DFT results

[PBEsol+D3(BJ)] InTe (space group P6_3/mmc) (remark: without LO-TO splitting): ω_max(Γ) = 217 cm-1
[MEAM (force field)] CSi (space group R-3m): Hill shear modulus = 178.2 GPa, Young's modulus (Voigt–Reuss–Hill average) = 378.2 GPa, elastic constant C11 = 391.3 GPa, elastic constant C12 = 44.81 GPa, elastic constant C13 = -20.06 GPa, elastic constant C33 = 502.5 GPa; vs experiment: CSi (alpha, P63mc): shear modulus 192 GPa (293 K); CSi (α, P63mc): Young's modulus 450 GPa (pressureless-sintered dense commercial ceramic)